Simulation summary

[HSE06 + spin-orbit coupling] NaYGeO4 (Pnma), electrons: Seebeck coefficient S at T = 600 K and doping concentration 1e+18 cm⁻³ = -481 μV K⁻¹, Seebeck coefficient S at T = 600 K and doping concentration 1e+19 cm⁻³ = -286 μV K⁻¹, Seebeck coefficient S at T = 600 K and doping concentration 1e+20 cm⁻³ = -116 μV K⁻¹
[HSE06 + spin-orbit coupling] orthorhombic ordered Hg0.25Cd0.75O (Pmn21), electrons in the conduction band: Seebeck coefficient S at T = 600 K and doping concentration 1e+18 cm⁻³ = -317 μV K⁻¹, Seebeck coefficient S at T = 600 K and doping concentration 1e+19 cm⁻³ = -145 μV K⁻¹, Seebeck coefficient S at T = 600 K and doping concentration 1e+20 cm⁻³ = -51 μV K⁻¹
[HSE06 + spin-orbit coupling] orthorhombic CdSeO4 (Pmn21), electrons in the conduction band: Seebeck coefficient S at T = 600 K and doping concentration 1e+18 cm⁻³ = -451 μV K⁻¹, Seebeck coefficient S at T = 600 K and doping concentration 1e+19 cm⁻³ = -258 μV K⁻¹, Seebeck coefficient S at T = 600 K and doping concentration 1e+20 cm⁻³ = -95 μV K⁻¹
[HSE06 + spin-orbit coupling] rhombohedral MgGeF6 (R-3), electrons in the conduction band: Seebeck coefficient S at T = 600 K and doping concentration 1e+18 cm⁻³ = -524 μV K⁻¹, Seebeck coefficient S at T = 600 K and doping concentration 1e+19 cm⁻³ = -327 μV K⁻¹, Seebeck coefficient S at T = 600 K and doping concentration 1e+20 cm⁻³ = -147 μV K⁻¹
[r²SCAN + spin-orbit coupling] cubic Mg4B6O12S (I-43m), hole-type charge carriers: Seebeck coefficient S at T = 600 K and doping concentration 1e+18 cm⁻³ = 793 μV K⁻¹, Seebeck coefficient S at T = 600 K and doping concentration 1e+19 cm⁻³ = 595 μV K⁻¹, Seebeck coefficient S at T = 600 K and doping concentration 1e+20 cm⁻³ = 397 μV K⁻¹, Seebeck coefficient S at T = 600 K and doping concentration 1e+21 cm⁻³ = 203 μV K⁻¹
[HSE06 + spin-orbit coupling] KTlO (C2/m), holes: Seebeck coefficient S at T = 600 K and doping concentration 1e+18 cm⁻³ = 697 μV K⁻¹, Seebeck coefficient S at T = 600 K and doping concentration 1e+19 cm⁻³ = 499 μV K⁻¹, Seebeck coefficient S at T = 600 K and doping concentration 1e+20 cm⁻³ = 303 μV K⁻¹, Seebeck coefficient S at T = 600 K and doping concentration 1e+21 cm⁻³ = 125 μV K⁻¹
[r²SCAN + spin-orbit coupling] rhombohedral ScInSe2 (R3m), electrons in the conduction band (remark: The undoped crystal's own electrons and holes change the coefficient by 10 μV/K or more up to 10¹⁹ per cm³ at 300 K, up to 10²⁰ at 600 K and up to 10²⁰ at 900 K, and the second set's often at heavier doping and lower temperature too. Those values hang on the gap, and on giving electrons and holes the same relaxation time. r2SCAN usually makes a gap too narrow. HSE06 gives these bands a gap of 0.36 eV): Seebeck coefficient S at T = 600 K and doping concentration 1e+18 cm⁻³ = -15 μV K⁻¹, Seebeck coefficient S at T = 600 K and doping concentration 1e+19 cm⁻³ = -70 μV K⁻¹, Seebeck coefficient S at T = 600 K and doping concentration 1e+20 cm⁻³ = -196 μV K⁻¹, Seebeck coefficient S at T = 600 K and doping concentration 1e+21 cm⁻³ = -85 μV K⁻¹
[HSE06 + spin-orbit coupling] monoclinic Cu2ZnGeTe2S2 (C2), hole-type charge carriers: Seebeck coefficient S at T = 600 K and doping concentration 1e+18 cm⁻³ = 607 μV K⁻¹, Seebeck coefficient S at T = 600 K and doping concentration 1e+19 cm⁻³ = 411 μV K⁻¹, Seebeck coefficient S at T = 600 K and doping concentration 1e+20 cm⁻³ = 230 μV K⁻¹, Seebeck coefficient S at T = 600 K and doping concentration 1e+21 cm⁻³ = 105 μV K⁻¹
[r²SCAN + spin-orbit coupling] cubic RbAlO2 (Fd-3m), electrons in the conduction band: Seebeck coefficient S at T = 600 K and doping concentration 1e+18 cm⁻³ = -464 μV K⁻¹, Seebeck coefficient S at T = 600 K and doping concentration 1e+19 cm⁻³ = -270 μV K⁻¹, Seebeck coefficient S at T = 600 K and doping concentration 1e+20 cm⁻³ = -104 μV K⁻¹
[r²SCAN + spin-orbit coupling] brannerite-type MgV2O6, hole-type charge carriers: Seebeck coefficient S at T = 600 K and doping concentration 1e+18 cm⁻³ = 794 μV K⁻¹, Seebeck coefficient S at T = 600 K and doping concentration 1e+19 cm⁻³ = 596 μV K⁻¹, Seebeck coefficient S at T = 600 K and doping concentration 1e+20 cm⁻³ = 398 μV K⁻¹, Seebeck coefficient S at T = 600 K and doping concentration 1e+21 cm⁻³ = 203 μV K⁻¹
[HSE06 + spin-orbit coupling] K(HF)(H2PO4) (P21/c), holes (remark: The holes are so heavy that they may hop rather than move in bands, which the calculation assumes): Seebeck coefficient S at T = 600 K and doping concentration 1e+18 cm⁻³ = 861 μV K⁻¹, Seebeck coefficient S at T = 600 K and doping concentration 1e+19 cm⁻³ = 663 μV K⁻¹, Seebeck coefficient S at T = 600 K and doping concentration 1e+20 cm⁻³ = 464 μV K⁻¹, Seebeck coefficient S at T = 600 K and doping concentration 1e+21 cm⁻³ = 263 μV K⁻¹
[r²SCAN + spin-orbit coupling] perovskite SrHfS3, hole-type charge carriers: Seebeck coefficient S at T = 600 K and doping concentration 1e+18 cm⁻³ = 593 μV K⁻¹, Seebeck coefficient S at T = 600 K and doping concentration 1e+19 cm⁻³ = 397 μV K⁻¹, Seebeck coefficient S at T = 600 K and doping concentration 1e+20 cm⁻³ = 218 μV K⁻¹, Seebeck coefficient S at T = 600 K and doping concentration 1e+21 cm⁻³ = 105 μV K⁻¹
[r²SCAN + spin-orbit coupling] monoclinic Cu2HgSnSe2S2 (C2), electrons in the conduction band (remark: The undoped crystal's own electrons and holes change the coefficient by 10 μV/K or more up to 10¹⁸ per cm³ at 300 K, up to 10¹⁹ at 600 K and up to 10¹⁹ at 900 K, and the second set's often at heavier doping and lower temperature too. Those values hang on the gap, and on giving electrons and holes the same relaxation time. r2SCAN can close a real gap. HSE06 gives these bands a gap of 0.49 eV): Seebeck coefficient S at T = 600 K and doping concentration 1e+18 cm⁻³ = -44 μV K⁻¹, Seebeck coefficient S at T = 600 K and doping concentration 1e+19 cm⁻³ = -73 μV K⁻¹, Seebeck coefficient S at T = 600 K and doping concentration 1e+20 cm⁻³ = -85 μV K⁻¹
[HSE] rhombohedral NaTmS2 (R-3m), electrons in the conduction band: Seebeck coefficient S at T = 600 K and doping concentration 1e+18 cm⁻³ = -621 μV K⁻¹, Seebeck coefficient S at T = 600 K and doping concentration 1e+19 cm⁻³ = -423 μV K⁻¹, Seebeck coefficient S at T = 600 K and doping concentration 1e+20 cm⁻³ = -231 μV K⁻¹, Seebeck coefficient S at T = 600 K and doping concentration 1e+21 cm⁻³ = -80 μV K⁻¹
[r²SCAN + spin-orbit coupling] triclinic ordered GeSe0.75S0.25 (P-1), electrons in the conduction band (remark: The undoped crystal's own electrons and holes change the coefficient by 10 μV/K or more up to 10¹⁸ per cm³ at 900 K, and the second set's often at heavier doping and lower temperature too. Those values hang on the gap, and on giving electrons and holes the same relaxation time. r2SCAN usually makes a gap too narrow. HSE06 gives these bands a gap of 1.43 eV): Seebeck coefficient S at T = 600 K and doping concentration 1e+18 cm⁻³ = -616 μV K⁻¹, Seebeck coefficient S at T = 600 K and doping concentration 1e+19 cm⁻³ = -420 μV K⁻¹, Seebeck coefficient S at T = 600 K and doping concentration 1e+20 cm⁻³ = -239 μV K⁻¹, Seebeck coefficient S at T = 600 K and doping concentration 1e+21 cm⁻³ = -84 μV K⁻¹
[r²SCAN + spin-orbit coupling] Rb2O2 (Immm), holes: Seebeck coefficient S at T = 600 K and doping concentration 1e+18 cm⁻³ = 727 μV K⁻¹, Seebeck coefficient S at T = 600 K and doping concentration 1e+19 cm⁻³ = 529 μV K⁻¹, Seebeck coefficient S at T = 600 K and doping concentration 1e+20 cm⁻³ = 333 μV K⁻¹, Seebeck coefficient S at T = 600 K and doping concentration 1e+21 cm⁻³ = 155 μV K⁻¹